Formula & Case & Functional & Remark & Zero-point correction to the activation barrier (from the adsorbed state) [eV] \\
\hline
unpassivated (100) surface of germanium with p(2×2)-ordered asymmetric dimers & etch step COF2(g) → COF (on 1 Ge) + F (on 1 Ge) (COF2 breaking its C-F bond), 1.28 nm² cell & r2SCAN+rVV10 & the path starts from an adduct; the saddle covers only a later part of the step & -0.03 \\